DFT results

Within optB88-vdW, a nanosheet of dibasic lead sulfate (Pb₃SO₆) (space group P2₁/m) (2 ML) is found to have an electron affinity of 3.68 eV.
A nanosheet of germanium monotelluride (space group Ibam) (1 layer thick) was studied in HSE06@PBE, where its electron affinity equals 4.40 eV. Measurements on GeTe (R3m) find an electron affinity of 4.2 eV (2e+20 carriers per cm³, from Al-Al2O3-GeTe junction, tunnelling).
Within GGA-PBE, the (111) surface of cubic cerium(IV) oxide (film thickness 9.5 Å) is found to have an electron affinity of 4.49 eV. In experiments on CeO2 (Fm-3m), the electron affinity is 4 eV (from conduction band minimum versus vacuum).
The (001) surface of Pb₃SeTe₂ (space group Immm) (film thickness 13.4 Å) was studied in GGA-PBEsol, where its electron affinity equals 4.28 eV.
The (110) surface of chalcopyrite copper gallium disulfide (film thickness 7.5 Å) was studied in r2SCAN meta-GGA, where its electron affinity equals 3.69 eV.
The (001) surface of AgCuF4 (space group P21/c) (11.4 Å film) was studied in GGA-PBE, where its electron affinity equals 6.89 eV.
Within HSE06 hybrid DFT, the (001) surface of ordered InP₀.₅As₀.₅ (space group P2₁3) (film thickness 3.7 Å) is found to have an electron affinity of 3.35 eV.
The (100) surface of IrSbS (space group Pmn21) (3.8 Å film) was studied in PBE0@PBE, where its electron affinity equals 4.22 eV.